intermetallic Ag$_4$Ni$_5$ in C2/m by r2SCAN => volume 13.6 Å³ per atom